DFT results

With r2SCAN+rVV10, we obtain for TaWSe2Te2 (P3m1) a unit cell dimension a of 3.492 Å and a unit-cell parameter c of 27.20 Å.